Calculations on an O atom (bonded to 2 In and 2 Zn at 1.93 to 2.32 Å) in a-In-Zn-O (cation ratio In:Zn = 1:2) (defect-free, quenched sample 1) with r2SCAN with semicore states (remark: such values missed their lab check; a learned potential made the glass) yield a quadrupole coupling C_Q of ¹⁷O of 1.73 MHz. Calculations on thiophene adsorbed on methylated a-SiO2 (SiOCH model) with 2.8 Si-CH3 and 1.4 OH per nm² (1.45 nm² cell) with transition-state theory on optB88-vdW//r2SCAN+rVV10 (remark: not checked against measurements; one patch of a glass that a learned potential made; the slab may have a lower form) yield a Arrhenius activation energy of molecular desorption (250 °C) of 0.61 eV, a log10 of the rate constant of molecular desorption in s⁻¹ (150 °C) of 8.5, a log10 of the rate constant of molecular desorption in s⁻¹ (250 °C) of 10.0, a log10 of the rate constant of molecular desorption in s⁻¹ (350 °C) of 10.9 and a log10 of the rate constant of molecular desorption in s⁻¹ (450 °C) of 11.5.